Simulation summary

r²SCAN ΔSCF on r²SCAN+rVV10 geometries run on clean monoclinic HfO2(-111) slab, surface Hf atom (bonded to 6 O, and to Cl of the adsorbate; 1.3 Å below the adsorbate-free surface's top heavy atom; one of 2 alike) beside intact adsorbed BCl3, coverage 0.76 × 10¹⁴ cm⁻² (remark: its lab check passed, but had no case like this; its calibration, in a metal, may not carry over; less sure for a transition metal in a compound) finished: core-level Hf 4f7/2 binding energy (from the vacuum level of the adsorbate-free surface, calibrated to one measured line) = 21.69 eV